DFT results

ZrNi2Sn [Fm-3m], (110) surface, 11.0 Å film
functional: DFT (PBEsol)
vacuum work function: 4.1 eV

WRu5 [P-62m], (10-10) surface, 4.1 Å film
functional: DFT (PBEsol)
vacuum work function: 4.6 eV

(11-20) RuRh2Co surface [R-3m], 7.9 Å film
functional: DFT (PBEsol)
vacuum work function: 4.5 eV

(100) Sc3Zn7Ga2 surface [C2/m], 12.7 Å film
functional: HSE06 hybrid DFT
vacuum work function: 3.8 eV

(001) LaRuSn surface [C2/m], 14.9 Å film
functional: r2SCAN meta-GGA
vacuum work function: 2.8 eV

(001) K2VBr6 surface [C2/m], 11.8 Å film
functional: DFT (PBEsol)
vacuum work function: 5.4 eV

(10-10) Sc3Pd2Al3Si surface [P-62m], 6.1 Å film
functional: r2SCAN meta-GGA
vacuum work function: 3.5 eV

(001) FeCo4Ni7 surface [P-1], 18.0 Å film
functional: DFT (PBEsol)
vacuum work function: 5.2 eV